[LAK + Landauer transport] interface between fcc Cu(111) and CrB-type ZrAl(001), written bottom/top, 20:6 surface unit cells matched, mismatch strain up to 1.1%, each crystal twisted by 2° from the previous one (close-packed rows) (remark: the same calculation in r2SCAN missed its lab check on sharp joins of pure metals; an idealized interface): specific resistance = 2.29 fΩ m², mean electron reflection probability (incident from the lower Cu) = 77.4 %, mean electron reflection probability (incident from the upper ZrAl) = 38.4 %, Landauer conductance per area = 0.2522 ×10¹⁵ S/m²
[ωB97X-D3(BJ)] reactant adduct in the vapor-phase protolysis step Al(CH3)2Cl + HCOOH → Al(HCOO)(CH3)2 + HCl, spin singlet: H-Cl distance (bond that the reaction forms) = 1.98 Å, H-Cl Mayer bond order (bond that the reaction forms) = 0.20